- CaBi2ZrO6 [R3], neutral zirconium on the bismuth site (site 2 of 2), periodic cell with 30 atoms: DFT-LDA (remark: doubtful: differences from other cells or methods may come from unequal k-meshes, smearings or other settings) maximum site-projected spin moment 0.356 Bohr magnetons
- AgP2VS6, nanosheet: TASK (remark: not the ground state) maximum site-projected spin moment 2.118 Bohr magnetons
- Sr2Mn2SnO8 [C2/m]: HSE maximum site-projected spin moment 2.756 Bohr magnetons
- HoOF [R-3m], (10-11) facet, 9.7 Å thin film: GGA-PBEsol maximum site-projected spin moment 3.862 Bohr magnetons
- VOF [Pnma]: GGA-PBEsol maximum site-projected spin moment 1.659 Bohr magnetons
- RhPd3 [I4/mmm], (100) facet, 7.7 Å thin film: DFT-LDA maximum site-projected spin moment 0.003 Bohr magnetons
- ordered MnClBr0.5I0.5 [Cm]: SOGGA maximum site-projected spin moment 4.415 Bohr magnetons
- MnNiF6 [R-3]: AM05 maximum site-projected spin moment 2.435 Bohr magnetons
- KMnSbI6 [P312], (11-20) facet, 3.8 Å thin film: GGA-PBEsol (remark: doubtful: the result may have an error that comes from the set-up or the analysis) maximum site-projected spin moment 4.293 Bohr magnetons
- Mn2CoS3O3 [Cm]: r²SCAN maximum site-projected spin moment 2.741 Bohr magnetons
- Cs2MnF5 [P4/mmm]: PBEsol+U (remark: not the ground state) maximum site-projected spin moment 3.727 Bohr magnetons
- BaRuCoO5 [C2/c], (110) surface, 10.4 Å film: HSE (remark: doubtful) maximum site-projected spin moment 2.956 Bohr magnetons
- Sr2CuGe2O7 [P-421m], (100) facet, 8.3 Å thin film: r²SCAN maximum site-projected spin moment 0.576 Bohr magnetons
- Cd6Hg4Zn2SbSe11 [Cm]: PBEsol+D3(BJ)+U (remark: doubtful: the moment doesn't fit the electron count, so bands are partly filled on this k-mesh) maximum site-projected spin moment 0.119 Bohr magnetons
- RbNa2NiO2 [I4/mmm], (100) facet, 6.9 Å thin film: HSE maximum site-projected spin moment 0.951 Bohr magnetons
- Li3TaO4 [P2/c], N substituting for O (5-fold site), 1 in 16: OFR2 maximum site-projected spin moment 0.532 Bohr magnetons
- WMoVSe6, sheet: r²SCAN+rVV10 maximum site-projected spin moment 0.975 Bohr magnetons
- MnSe [I-4m2]: mBEEF maximum site-projected spin moment 4.392 Bohr magnetons
- RbCrI3 [C2/m], (100) facet, 20.4 Å thin film: HSE maximum site-projected spin moment 3.857 Bohr magnetons
- LiSc2RuO6 [P21/c]: GGA-PBEsol (remark: not the ground state) maximum site-projected spin moment 1.611 Bohr magnetons
- CuGeO3 [C2/m], nanosheet, 1-layer: DFT-LDA (remark: not the ground state) maximum site-projected spin moment 0.590 Bohr magnetons
- KIn5S8 [C2/m], neutral In vacancy (site 3 of 3), 28-atom cell: PBEsol+D3(BJ) (remark: doubtful: the cell, or its vacuum, may be too small for this result) maximum site-projected spin moment 0.393 Bohr magnetons
- CrGaSe3 [P21/m], nanosheet, 2 monolayers: DFT-LDA maximum site-projected spin moment 3.152 Bohr magnetons
- GdNbO4 [I41/a], (001) surface, 11.0 Å film: GGA-PBEsol maximum site-projected spin moment 6.872 Bohr magnetons
- alpha-V2O5 [Pmmn], Mn substituting for V, 1 in 8: r²SCAN (remark: doubtful) maximum site-projected spin moment 1.613 Bohr magnetons
- Nb3ReSe8 [Cm]: r²SCAN+D3(BJ) maximum site-projected spin moment 0.537 Bohr magnetons
- MoInO4 [Cmmm], (010) facet, 6.8 Å thin film: GGA-PBEsol (remark: doubtful: the cell isn't fully relaxed) maximum site-projected spin moment 0.387 Bohr magnetons
- Cs2UBr6 [Fm-3m], (111) facet, 6.4 Å thin film: HISS maximum site-projected spin moment 1.917 Bohr magnetons
- MnSbSe2Br [Pnma], (001) surface, 12.7 Å film: HISS (remark: not the ground state) maximum site-projected spin moment 4.674 Bohr magnetons
- Sr2FeNbO6 [P21/c], (010) facet, 8.3 Å thin film: r²SCAN (remark: not the ground state) maximum site-projected spin moment 4.045 Bohr magnetons
- Ga2B4As3Sb3 [P3m1], neutral arsenic on the boron site (site 2 of 4), periodic cell with 36 atoms: HSE maximum site-projected spin moment 0.000 Bohr magnetons
- ordered Rb0.5Na2.5As [Immm], neutral arsenic vacancy, periodic cell with 32 atoms: Hartree-Fock maximum site-projected spin moment 0.027 Bohr magnetons